First-principles data

Within DFT-PBEsol, InPS in P21/m is found to have a volume per atom of 20.0 Å³ per atom.

Zn6S3Se2Te in P3m1 was studied in DFT-PBEsol, where its volume per atom equals 21.6 Å³ per atom.

Within PET-MAD-S 1.6+D3(BJ) (machine-learned potential), Fr2Li3I4Br in C2/m is found to have a volume per atom of 37.0 Å³ per atom.

Sc4Sb2AsTe in Cmmm was studied in SG4, where its volume per atom equals 23.2 Å³ per atom.

RbSnSb in R3m was studied in WC, where its volume per atom equals 38.1 Å³ per atom.

CsRb2Ir3O6 in Cm was studied in DFT (r2SCAN), where its volume per atom equals 14.5 Å³ per atom.

Within DFT (r2SCAN), Cu2PbSeTe2 in Cmc21 is found to have a volume per atom of 28.1 Å³ per atom.

Within DFT (r2SCAN), CsP3 in I4/mcm is found to have a volume per atom of 38.1 Å³ per atom.